Calculated properties

TiTaNbN₃ (P3m1, #156); r2SCAN meta-GGA; atomic volume 10 Å³/atom